DFT results

1. BeSe [#129], -1% uniaxial strain along [100]: HSE06+BSE refractive index at λ = 589 nm from the Bethe–Salpeter equation 2.518
2. ordered Sn0.5Ge0.5O2 [#119], -2.4% biaxial strain in the (001) plane: G0W0+BSE refractive index at λ = 589 nm from the Bethe–Salpeter equation 1.919